According to rev-vdW-DF2//r2SCAN+rVV10, SiH4 adsorbed on hydroxylated α-Al2O3(1-102), with 4.1 terminal OH and 4.1 bridging OH per nm² (molecularly adsorbed at 0.82 per nm²) (remark: not checked against measurements) has an adsorption energy (negative if bound) of -0.43 eV. According to HSE06 on r2SCAN+rVV10 geometries, Mg-doped, O-deficient tetragonal ZrO2 (P42/nmc) with Mg on 3.12% of cation sites and compensating vacancies on 1.56% of O sites (film constrained in plane to the (111) net of the polar phase, biaxially strained by -1%, own lowest-energy orientation, alloy modeled by one Zr31MgO63 SQS) (remark: not checked against measurements) has a highest filled level relative to the polar Pca21 film's (aligned at the anions) of -0.13 eV and a lowest empty level relative to the polar Pca21 film's (aligned at the anions) of 0.36 eV.